Simulation summary

formula  system  functional  remark  result
Si(100) (2×1) reconstructed surface with every dimer atom capped by one H  reaction Si-H* + butanal → Si-(butanal·H)*, supercell area of 1.18 nm²  HSE06-D3(BJ)//r²SCAN+rVV10  r2SCAN+rVV10 missed its lab check on barriers  activation barrier relative to the adsorbed state 1.16 eV; saddle-point energy relative to the isolated reactants 0.77 eV
α-cristobalite SiO₂(101) with 4.9 single Si-OH groups per nm²  reaction O-Hf(C5H5)(NMe2)2* + NH2 → O-Hf(C5H5)(NMe2)(NMeCH2)* + NH3 (hydrogen abstraction by a radical; following O-H* + HfCp(NMe2)3 → O-Hf(C5H5)(NMe2)2* + HNMe2; the grafted Hf is bonded to one O of the surface), surface supercell of 1.63 nm²  ωB97M-V//r²SCAN+rVV10  not checked against measurements; depends on whether the radical takes a hydrogen bond  Ea from the adsorbed state 0.30 eV; energy of the transition state above the separated reactants 0.15 eV; ΔE‡_rev (adsorbed products) 1.17 eV; effective energy barrier including the desorption step (largest climb from any state to any later state) 0.30 eV
otherwise hydrogen-covered germanium (001)-(2×1) surface with a silicon top layer  reaction Cl* + H* → HCl(g) (recombinative desorption) at neighbouring atoms of two dimers in one row (Si-Cl and Si-H), surface supercell of 2.56 nm²  HSE06-D3(BJ)//r²SCAN+rVV10 with a ωB97M-V cluster correction  r2SCAN+rVV10 missed its lab check on barriers; a state with two lone dangling bonds may have a lower, spin-polarized form; the saddle may be that of another motion  forward activation energy 3.18 eV; ΔE‡_rev (adsorbed products) -0.01 eV